First-principles data

* FeB-type TiSi (space group Pnma): r2SCAN+rVV10 average formation energy E_f for a vacancy set 2.42 eV
* Rb2V3O8 (space group P4bm): r2SCAN+U maximum longitudinal piezoelectric stress coefficient 0.38 C m⁻², highest longitudinal piezoelectric charge constant 12.1 pC/N, largest shear piezoelectric strain constant 25.5 pC/N, hydrostatic piezoelectric coefficient d_h 8.0 pC/N, minimum principal piezoelectric strain coefficient for a field along the polar axis -0.6 pC/N, maximum effective transverse piezoelectric coefficient e31,f 0.24 C m⁻²
* Mn5Fe4O12 (space group P-1): r2SCAN+U net spin moment 0.14 μB per atom
* shandite-type Rh3Pb2S2: r2SCAN meta-GGA ΔE_f -0.47 eV/atom
* Ag5In3 (space group C2/c): r2SCAN meta-GGA net spin moment 0.00 μB per atom
* wurtzite AlN, C_N: r2SCAN, against HSE06's band edges donor level below the CBM 4.71 eV, depth of the defect's deepest level from the nearer band edge 1.90 eV, dopant acceptor level above the VBM 1.90 eV
* Cd4Se3S (space group Pmn21): r2SCAN+rVV10 hydrogenic donor binding energy 18.1 meV, effective Bohr radius of a hydrogenic donor 42.1 angstrom, static relative permittivity ε_r screening a point charge 9.4
* Sr2AuGe2 (space group C2/m): DFT-LDA ΔE_f -0.72 eV/atom
* NiAs-type TiSb (20-23) surface (space group P63/mmc): DFT (PBEsol) surface energy γ 1.23 J m⁻²
* Y5Sn3 (space group P63/mcm): r2SCAN+rVV10 elongation of the equilibrium morphology 1, equilibrium morphology flatness 1.18, dominant facet family's share of the equilibrium crystal shape (ECS) area 36 %, average surface energy of the equilibrium crystal shape 1.288 J m⁻², energy of formation of a 5 nm nanocrystal -0.614 eV/atom, Wadell sphericity of the Wulff polyhedron 0.97
* Cu2GeTeS2 (space group Imm2): r2SCANh computed electronic band gap 0.94 eV
* Sr3Al2Si2 (space group Immm): r2SCAN meta-GGA ΔE_f -0.48 eV/atom
* Nb4CoSi (space group P4/mcc), (211) surface: r2SCAN meta-GGA ΔE_F* (r2SCAN) -2.212 eV
* La6Au2N (space group P21/c): HSE06 hybrid DFT computed electronic band gap 0.00 eV
* Fe5Ga (space group Cmmm), N_i: r2SCAN meta-GGA interstitial nitrogen binding energy -0.10 eV, volume change on inserting one N atom 6.5 Å³, total magnetic moment of the cell with one extra N atom relative to the pristine cell -1.22 μ_B
* Sc5BSe4 (space group I4/m): r2SCAN meta-GGA atomic volume 19.5 Å^3/atom